Relaxed structures from a DFT study of an O vacancy near the interface of amorphous Al2O3 on β-Ga2O3(-201)

They can include metastable forms and reference structures, such as a clean host or a free molecule. Learned potentials proposed many of the starting structures, and made any amorphous part.

A periodic cell (Al96Ga120O323), relaxed in HSE06:
539
Lattice="10.9108 10.5813 0 -10.2616 10.5813 0 0 0 25.3893" pbc="T T T"
Al 0.462 9.945 0.021
Al 0.788 20.527 0.03
Ga -4.621 8.692 0.11
Ga 5.971 8.691 0.109
Ga 3.672 6.667 0.211
Ga 3.996 17.243 0.223
Ga -0.712 2.26 0.351
Ga 1.685 4.244 0.439
Ga -2.431 10.735 0.417
Ga 8.161 10.732 0.425
Ga -0.388 12.839 0.351
Ga 2.01 14.817 0.45
O 3.372 4.864 0.816
O -5.142 6.948 0.769
O 5.444 6.951 0.767
O 3.696 15.439 0.827
O -2.982 9.085 1.021
O 7.605 9.084 1.024
O 0.986 2.676 1.077
O 0.396 5.523 1.067
O -5.822 9.961 1.106
O 4.761 9.956 1.102
O 1.303 13.255 1.087
O 0.724 16.103 1.074
O -2.196 6.138 1.165
O -0.669 11.052 1.17
O 9.919 11.055 1.177
O -6.377 12.499 1.241
O 4.206 12.492 1.239
O -4.055 14.606 1.16
O 6.53 14.6 1.16
O -1.868 16.722 1.167
O 2.61 7.696 1.289
O -0.1 8.498 1.313
O -8.74 10.434 1.324
O 1.845 10.431 1.317
O -3.611 12.02 1.264
O 6.975 12.017 1.263
O 2.937 18.278 1.297
O 0.227 19.08 1.319
O -1.77 3.389 1.418
O -1.45 13.971 1.414
Ga -4.137 5.893 2.011
Ga -3.813 16.477 2.009
Ga 4.662 14.346 2.086
Ga -5.925 14.35 2.08
Ga 1.036 7.195 2.247
Ga -1.9 8.034 2.179
Ga -7.37 9.284 2.163
Ga 3.214 9.281 2.16
Ga -8.189 12.19 2.232
Ga 2.397 12.185 2.232
Ga -1.573 18.614 2.183
Ga 1.363 17.777 2.254
Ga -5.194 11.38 2.416
Ga 5.391 11.377 2.412
Ga -1.211 4.952 2.478
Ga -2.994 13.486 2.48
Ga 7.592 13.485 2.478
Ga -0.886 15.533 2.479
Ga 0.255 10.113 2.623
Ga 0.581 20.695 2.63
O 4.933 5.321 3.112
O -3.474 7.371 3.139
O 7.112 7.37 3.14
O 5.259 15.901 3.115
O 2.757 3.221 3.154
O 3.081 13.798 3.156
O -0.695 6.72 3.261
O -6.947 10.975 3.3
O 3.638 10.971 3.299
O -4.758 13.112 3.336
O 5.827 13.11 3.335
O -0.37 17.301 3.265
O -2.922 4.641 3.361
O 2.072 6.035 3.429
O -6.299 8.191 3.42
O 4.286 8.191 3.418
O 1.481 8.836 3.411
O -1.336 9.459 3.443
O 9.25 9.46 3.446
O -2.596 15.222 3.363
O 2.398 16.615 3.433
O 1.806 19.419 3.416
O 0.619 1.087 3.481
O -4.133 10.26 3.511
O 6.452 10.26 3.509
O 0.943 11.663 3.48
O -0.067 3.934 3.57
O -1.939 12.352 3.601
O 8.646 12.352 3.603
O 0.258 14.514 3.571
Ga 3.782 6.501 3.955
Ga -4.601 8.541 4.012
Ga 5.984 8.54 4.012
Ga 4.108 17.082 3.957
Ga 1.656 4.363 4.068
Ga 1.981 14.943 4.07
Ga -0.582 2.271 4.151
Ga -2.471 10.689 4.156
Ga 8.113 10.689 4.157
Ga -0.256 12.85 4.15
Ga -0.826 6.879 5.134
Ga -0.501 17.46 5.138
Ga -3.022 4.765 5.211
Ga -7.063 11.1 5.158
Ga 3.523 11.099 5.158
Ga -4.878 13.227 5.196
Ga 5.707 13.226 5.195
Ga -2.696 15.346 5.212
Ga 1.385 8.953 5.251
Ga 1.71 19.533 5.256
O -1.317 5.204 5.726
O 0.855 7.276 5.738
O -7.514 9.43 5.748
O 3.072 9.428 5.747
O -5.362 11.539 5.715
O 5.224 11.537 5.714
O -0.992 15.786 5.728
O 1.18 17.857 5.741
O -3.183 13.661 5.751
O 7.402 13.661 5.75
O 1.502 4.483 5.934
O 3.675 6.6 5.864
O -4.716 8.704 5.897
O 5.87 8.703 5.897
O 1.826 15.064 5.936
O 4 17.182 5.865
O -0.71 2.387 6
O -4.168 5.954 5.959
O -1.969 8.049 5.958
O 0.215 10.16 5.995
O -2.57 10.836 5.997
O 8.016 10.835 5.999
O -8.191 12.289 5.977
O 2.395 12.289 5.975
O -0.385 12.968 5.999
O -6.028 14.416 5.954
O 4.557 14.415 5.953
O -3.842 16.536 5.96
O -1.644 18.631 5.96
O 0.539 20.742 5.996
Ga 4.857 5.381 6.947
Ga -6.483 8.349 6.941
Ga 4.103 8.349 6.941
Ga 5.181 15.961 6.947
Ga 0.507 1.133 6.991
Ga 2.684 3.25 6.976
Ga -0.294 4.141 6.989
Ga 1.904 6.231 6.956
Ga -3.529 7.488 6.961
Ga 7.058 7.488 6.963
Ga -1.35 9.587 6.989
Ga 9.236 9.586 6.992
Ga -4.327 10.482 6.974
Ga 6.259 10.481 6.976
Ga 0.832 11.714 6.99
Ga -2.152 12.608 7.016
Ga 8.433 12.607 7.017
Ga 3.008 13.83 6.978
Ga 0.031 14.722 6.99
Ga 2.228 16.811 6.96
O 2.526 7.782 7.947
O 2.851 18.365 7.948
O 0.92 2.903 7.997
O -1.857 3.576 8.007
O 3.107 5.025 7.989
O 0.348 5.663 7.997
O -5.308 7.126 7.978
O 5.279 7.126 7.979
O -3.127 9.23 7.992
O 7.46 9.229 7.995
O -5.871 9.895 7.971
O 4.715 9.894 7.97
O -0.946 11.36 8.008
O 9.641 11.36 8.009
O -3.717 12.029 7.999
O 6.869 12.028 8
O 1.244 13.483 7.997
O -1.532 14.157 8.008
O 3.432 15.606 7.99
O 0.673 16.244 7.999
O -2.499 6.422 8.22
O -0.312 8.522 8.224
O -8.715 10.643 8.223
O 1.871 10.643 8.222
O -6.535 12.771 8.214
O 4.051 12.768 8.213
O -4.365 14.901 8.218
O 6.22 14.899 8.217
O -2.172 17.004 8.222
O 0.013 19.102 8.227
Ga -3.009 4.761 8.806
Ga -0.806 6.848 8.791
Ga 1.385 8.959 8.773
Ga -7.019 11.087 8.762
Ga 3.568 11.084 8.765
Ga -4.855 13.228 8.792
Ga 5.73 13.226 8.792
Ga -2.682 15.343 8.806
Ga -0.48 17.429 8.798
Ga 1.71 19.541 8.775
Ga -5.411 7.245 9.846
Ga 5.18 7.246 9.848
Ga 0.795 3.038 9.858
Ga 2.987 5.147 9.858
Ga -3.234 9.356 9.856
Ga 7.355 9.354 9.86
Ga -1.062 11.486 9.865
Ga 9.526 11.483 9.867
Ga 1.118 13.62 9.858
Ga 3.31 15.726 9.862
O 0.312 1.352 10.404
O 2.496 3.466 10.404
O 4.678 5.58 10.431
O -3.721 7.679 10.42
O 6.869 7.676 10.424
O -1.545 9.803 10.413
O 9.044 9.8 10.417
O 0.636 11.933 10.404
O 2.82 14.043 10.401
O 5.002 16.16 10.431
O -0.366 4.228 10.636
O -6.574 8.429 10.623
O 4.015 8.43 10.622
O 1.264 9.081 10.632
O -4.393 10.562 10.618
O 6.195 10.556 10.624
O -7.132 11.213 10.624
O 3.456 11.207 10.625
O -2.22 12.684 10.641
O 8.369 12.679 10.643
O -0.04 14.812 10.639
O 1.588 19.664 10.634
O -3.11 4.883 10.673
O 1.838 6.329 10.674
O -0.912 6.982 10.658
O -4.961 13.348 10.656
O 5.626 13.341 10.656
O -2.781 15.467 10.674
O 2.159 16.911 10.671
O -0.587 17.563 10.665
Ga -5.943 9.977 11.622
Ga 4.649 9.97 11.632
Ga -8.906 10.856 11.626
Ga 1.682 10.854 11.626
Ga -3.779 12.103 11.646
Ga -1.919 3.647 11.659
Ga 0.258 5.759 11.68
Ga -2.696 6.625 11.71
Ga 2.464 7.868 11.663
Ga -0.498 8.73 11.663
Ga 6.809 12.098 11.651
Ga -6.726 12.989 11.665
Ga 3.861 12.983 11.66
Ga -1.592 14.233 11.659
Ga -4.559 15.107 11.709
Ga 6.025 15.103 11.712
Ga 0.586 16.341 11.69
Ga -2.367 17.206 11.719
Ga 2.783 18.448 11.664
Ga -0.174 19.311 11.672
O 0.115 10.288 12.616
O -8.28 12.392 12.629
O 2.309 12.387 12.625
O 0.442 20.869 12.621
O -4.266 6.066 12.698
O -2.063 8.175 12.653
O -7.707 9.612 12.664
O 2.877 9.604 12.667
O 5.057 11.745 12.717
O -5.527 11.757 12.714
O -3.332 13.884 12.743
O 7.252 13.871 12.741
O -6.134 14.541 12.666
O 4.45 14.535 12.654
O -3.935 16.641 12.7
O -1.736 18.753 12.667
O -0.875 2.574 12.838
O -1.47 5.413 12.769
O 0.683 7.534 12.784
O -4.908 8.909 12.835
O 5.682 8.896 12.849
O -2.746 11.029 12.843
O 7.843 11.019 12.848
O -0.551 13.157 12.832
O -1.139 15.997 12.785
O 1.013 18.119 12.788
O 1.291 4.674 12.851
O 1.623 15.254 12.854
O 3.472 6.846 12.954
O 3.788 17.421 12.951
Ga -1.045 11.48 13.347
Ga 0.818 2.996 13.391
Ga 2.957 5.155 13.44
Ga -3.223 9.349 13.405
Ga 7.364 9.344 13.426
Ga 9.541 11.476 13.353
Ga 1.145 13.575 13.383
Ga -5.427 7.268 13.465
Ga 5.173 7.25 13.489
Ga 3.291 15.724 13.454
Al -7.79 9.743 14.432
Al 2.796 9.72 14.436
Al -5.592 11.8 14.517
Al 4.993 11.781 14.52
Al 7.21 13.948 14.54
Al -3.369 13.979 14.537
Al -1.453 5.49 14.591
Al 0.557 7.642 14.596
Al -1.105 16.067 14.613
Al 0.897 18.225 14.604
O 4.45 10.143 14.943
O -6.134 10.163 14.938
O 6.619 12.326 15.006
O -3.966 12.356 15.008
O -2.045 3.87 15.07
O 0.179 5.975 15.11
O -8.967 10.83 15.14
O 1.622 10.811 15.139
O -1.704 14.446 15.085
O 0.529 16.56 15.119
O 0.73 2.914 15.219
O 2.861 5.054 15.248
O 2.159 8.229 15.157
O -3.322 9.492 15.247
O -1.187 11.548 15.182
O 9.409 11.552 15.19
O 1.061 13.463 15.203
O 5.994 15.101 15.214
O 2.497 18.831 15.154
O -2.572 6.673 15.313
O 5.352 7.348 15.329
O -5.24 7.373 15.309
O 7.268 9.47 15.268
O -6.749 12.895 15.342
O -4.568 15.122 15.274
O 3.209 15.615 15.258
O -0.603 8.751 15.398
O 3.856 12.881 15.362
O -2.225 17.226 15.377
O -0.267 19.332 15.406
Al -4.15 6.063 15.913
Al -8.416 12.294 16.007
Al 2.184 12.279 15.995
Al -3.795 16.666 16.035
Al 4.019 3.909 16.073
Al -2.941 11.234 16.084
Al 7.635 11.24 16.118
Al 4.39 14.473 16.111
Al -0.951 2.731 16.213
Al 5.566 9.033 16.164
Al -5.017 9.057 16.162
Al -0.088 10.352 16.168
Al 10.503 10.354 16.175
Al -0.59 13.327 16.226
Al 1.334 5.167 16.439
Al -2.127 8.29 16.426
Al 8.487 8.269 16.452
Al 1.717 15.756 16.461
Al 2.33 8.312 16.962
Al 2.676 18.912 16.959
O 0.111 1.377 17.121
O -4.612 10.718 17.056
O 5.974 10.671 17.071
O 0.429 11.947 17.112
O -2.294 12.832 17.072
O 8.294 12.838 17.058
O -0.123 4.177 17.183
O -6.625 9.058 17.249
O -1.865 10.205 17.229
O 8.717 10.196 17.243
O 0.279 14.742 17.18
O 1.488 6.789 17.342
O 6.739 7.992 17.327
O -3.83 8.092 17.335
O 3.945 9.032 17.252
O 1.857 17.388 17.338
O 2.615 4.192 17.416
O -3.664 5.254 17.391
O 1.034 9.459 17.449
O 3.019 14.787 17.43
O -7.654 11.619 17.541
O 2.93 11.601 17.534
O -3.256 15.71 17.488
O 1.372 20.052 17.451
O -5.256 14.08 17.627
O -1.283 7.193 17.705
O 5.431 14.09 17.68
O -0.929 17.796 17.741
Al -6.165 10.724 17.909
Al 4.415 10.702 17.911
Al -3.467 13.898 17.938
Al 7.298 13.976 18.088
Al -9.181 11.016 18.285
Al 1.4 11.011 18.274
Al -2.391 5.949 18.36
Al -1.929 16.436 18.425
Al 3.754 4.123 18.72
Al 0.318 7.428 18.689
Al 4.154 14.708 18.738
Al 0.693 18.019 18.705
Al -2.474 11.136 18.796
Al 8.102 11.095 18.826
Al -0.384 4.114 18.916
Al -0.089 14.787 18.923
O -2.135 4.261 18.979
Al 6.643 8.22 19.106
Al -3.951 8.285 19.107
O -3.674 12.527 19.137
O 6.945 12.482 19.168
O 0.105 5.753 19.557
O 2.103 7.918 19.616
O 0.63 16.367 19.577
O 2.468 18.548 19.616
O 4.157 5.561 19.65
O -3.105 6.818 19.719
O 4.933 8.33 19.7
O -5.65 8.355 19.707
O 7.551 9.594 19.696
O -3.044 9.655 19.695
O -5.899 11.036 19.661
O 4.683 11.019 19.659
O 4.509 16.155 19.672
O -2.777 17.339 19.718
O 0.441 2.887 19.866
O -0.287 8.602 19.914
O 1.47 10.781 19.945
O -1.146 11.294 19.89
O 9.446 11.259 19.902
O 0.748 13.507 19.869
O 0.066 19.178 19.935
O -9.107 10.784 19.957
O -6.801 13.529 19.999
O 3.797 13.529 20.003
Al -6.965 7.191 20.112
Al 3.604 7.181 20.107
Al 5.528 12.646 20.276
Al -5.071 12.659 20.288
Al 1.914 3.072 20.828
Al 1.226 9.13 20.832
Al -6.172 9.72 20.791
Al 4.42 9.703 20.783
Al 2.238 13.674 20.812
Al -0.081 1.28 20.905
Al -1.533 9.626 20.858
Al 9.066 9.595 20.866
Al 0.245 11.892 20.889
Al 1.572 19.709 20.851
O -4.462 14.302 20.971
O 6.121 14.299 20.972
Al 5.026 5.303 21.335
Al 0.315 5.824 21.305
Al 5.352 15.887 21.349
Al 0.69 16.417 21.319
Al -2.602 6.505 21.392
Al -2.266 17.067 21.393
O 1.655 4.665 21.67
O 2.003 15.242 21.706
O -1.355 5.241 21.837
O -6.488 6.88 21.797
O 4.096 6.865 21.786
O 2.914 9.431 21.751
O -7.666 9.454 21.773
O -0.998 15.823 21.832
O -1.941 8.042 21.915
O 0.006 10.257 21.906
O 1.88 12.424 21.948
O -1.608 18.604 21.918
O 0.338 20.831 21.925
O 1.554 1.835 21.964
O 0.898 7.321 21.998
O -4.862 12.064 21.975
O 5.728 12.053 21.971
O 1.255 17.921 22.018
O -4.176 6.247 22.076
O 6.411 6.238 22.074
O -5.042 9.33 22.079
O 5.54 9.318 22.078
O -1.108 2.211 22.243
O -0.779 12.798 22.244
O -2.445 10.55 22.326
O 8.142 10.527 22.333
Al 6.48 10.646 22.748
Al -4.104 10.657 22.75
O 4.284 4.416 22.764
Al 5.488 7.646 22.817
Al -5.101 7.657 22.819
Al -4.655 13.726 22.766
Al 5.928 13.715 22.761
O 4.626 15.005 22.785
Al -1.706 3.739 22.903
Al -1.365 14.327 22.904
Al 2.643 4.766 23.167
Al -0.998 11.232 23.209
Al 9.584 11.226 23.217
Al 2.983 15.336 23.192
O -3.401 3.694 23.494
Al 3.103 9.412 23.543
O -3.067 14.287 23.491
Al -7.477 9.425 23.56
Al 1.729 1.729 23.684
Al 0.974 7.376 23.728
Al -1.961 8.307 23.66
Al 2.054 12.305 23.667
Al 1.314 17.961 23.746
Al -1.632 18.886 23.661
O -3.668 7.98 23.981
O 6.921 7.974 23.98
O 2.05 3.419 24.149
O -7.211 11.128 24.108
O 3.371 11.114 24.092
O 2.194 6.141 24.21
O -0.726 7.05 24.237
O -6.313 8.175 24.185
O 4.265 8.159 24.174
O 2.387 13.985 24.165
O 2.531 16.72 24.228
O -0.39 17.633 24.243
O 1.527 8.956 24.256
O 1.861 19.543 24.274
O 0.233 1.035 24.365
O -0.849 4.157 24.412
O -1.169 9.734 24.398
O 9.42 9.73 24.407
O 0.56 11.614 24.357
O -4.987 13.008 24.409
O 5.59 12.994 24.406
O -0.516 14.741 24.416
O -4.397 10.507 24.502
O 6.182 10.496 24.498
O -2.003 12.259 24.685
O 8.581 12.252 24.686
Al -5.772 11.564 25.147
Al 4.804 11.551 25.142
Al -3.438 13.466 25.148
Al 7.136 13.454 25.147
Al -1.005 5.668 25.297
Al -0.674 16.251 25.301
